First-principles data

HSE03 run on Mn2Ni3Si (P63/mmc), Zn substituting for Si, 1 in 6 finished: mean density of states in a window of roughly ±0.4 eV centred on E_F = 0.359 states/eV per atom, spin polarization near E_F = -7.25 %, net μ_spin per cell = 56.29 Bohr magnetons, largest atomic spin magnetic moment = 4.249 Bohr magnetons
BEEF-vdW run on orthorhombic Ba2 Ir1 O3 (Immm, orthorhombic), (001) facet, 13.3 Å film finished: vacuum work function = 1.9 eV
DFT-r2SCAN run on tetragonal Pd1 Ta1 (P4/nmm, tetragonal), substitutional vanadium on the Ta site, 1 in 16 finished: mean density of states in a window of roughly ±0.4 eV centred on E_F = 0.601 states/eV per atom
DFT-r2SCAN run on Sc2Pd4Zn3 (C2/m) finished: average nearest-neighbor distance around Pd (CN = 12) = 2.812 Å